First-principles data

Crystal; Space group; Theory; Remark; Result
Ga₂SrB₂O₇; Cmcm; DFT (r2SCAN); -; "electron occupation of the 4s subshell per gallium atom 0.5; mean energy of the filled gallium 4s states measured from the valence band edge -5.28 eV; electron occupation of the 4p subshell per gallium atom 0.8; mean energy of the filled gallium 4p states measured from the valence band edge -3.18 eV; electron occupation of the 2p subshell per boron atom 1.1; mean energy of the filled boron 2p states measured from the valence band edge -4.48 eV"
GaPd₆As; P4/mmm; DFT (r2SCAN); -; "volume-normalised absorption cross-section of a small spherical particle in water over 400–700 nm 10 μm²/μm³; volume-normalised absorption cross-section of a small spherical particle in water over 700–1350 nm 2.7 μm²/μm³"
Rb3DyTm2Te6; C2/m; hybrid DFT (HSE06); 4f levels left out; calculated electronic band gap 2.0 eV
AuAg₂Ca₃; Cmmm; DFT (r2SCAN); -; "interband contribution to ε2 at 0.5 eV 19; interband contribution to ε2 at 0.75 eV 5.1; interband contribution to ε2 at 1 eV 3.4; interband contribution to ε2 at 1.25 eV 5.2; interband contribution to ε2 at 1.5 eV 6.6; interband contribution to ε2 at 2 eV 7.5"
Zn₃Pd₂Hf; P6/mmm; DFT (r2SCAN); -; average volume per atom 16 A^3/atom
Ga₂La₅; Ibam; DFT (r2SCAN); -; "reflectance (λ = 450 nm) 64 %; reflectance (λ = 550 nm) 66 %; reflectance (λ = 633 nm) 64 %; reflectance (λ = 650 nm) 64 %"
HfNp₃K₃S₈; R3̄m; r2SCAN+rVV10; -; "Vzz(K) -1.85 ×10²¹ V/m²; EFG asymmetry parameter η at the K site 0.09; absolute value of the nuclear quadrupole coupling constant of potassium 2.70 MHz; highest K NQR frequency 1.35 MHz; Vzz(Hf) 1.73 ×10²¹ V/m²; EFG asymmetry parameter η at the Hf site 0.00"
ScMgRbF₆; Imma; DFT (r2SCAN); -; electron band mass 2.80 m0
Cu₂Pd₃Sc₂; C2/m; DFT (r2SCAN); -; average interband ε₂ between 800 and 2500 nm 31
TmB₂C₂; P4/mbm; DFT (r2SCAN); -; "partial DOS of Tm 5d states at EF per eV and Tm atom 0.45; partial DOS of B 2p states at EF per eV and B atom 0.091; partial DOS of C 2p states at EF per eV and C atom 0.062"
C16H14N2NiO5; P-1; r2SCAN+rVV10; -; "shortest H–O bond length 0.99 angstrom; shortest H–C bond length 1.08 angstrom; shortest C–O bond length 1.25 angstrom; shortest N–C bond length 1.32 angstrom; C–C nearest-neighbor distance 1.36 angstrom; shortest Ni–O bond length 2.02 angstrom"
Ga₅AuCa₆; Cmmm; DFT (r2SCAN); -; "ħω_p (intraband, unscreened) 5.26 eV; first (lowest) plasmon energy 11.36 eV; Q_LSP (−ε′/ε″) at 633 nm 0.97; solar absorptivity of the opaque material 29 %; T_vis of a 10 nm film 40 %; bandwidth of hyperbolic dispersion 0.00 eV"
Zr₂₄Y₂O₅₁; Pmm2; r2SCAN with spin–orbit coupling; -; "energy separation of the spin-split valence bands 0.00 meV; CB spin splitting 0.00 meV"
CoMgAs; Pnma; DFT (r2SCAN); -; "average volume of magnesium atoms by Bader partitioning 5.7 Å³; average volume of cobalt atoms by Bader partitioning 14.6 Å³; average volume of arsenic atoms by Bader partitioning 23.7 Å³"
FeMn₃La₂Si₄; P4̄m2; DFT (r2SCAN); -; formation energy per atom -0.6 eV/atom
Ga₂RhHf₆; P6̄2m; DFT (r2SCAN); -; "volume-normalised absorption cross-section of a small spherical particle in water over 400–700 nm 13 μm²/μm³; volume-normalised absorption cross-section of a small spherical particle in water over 700–1350 nm 5.8 μm²/μm³"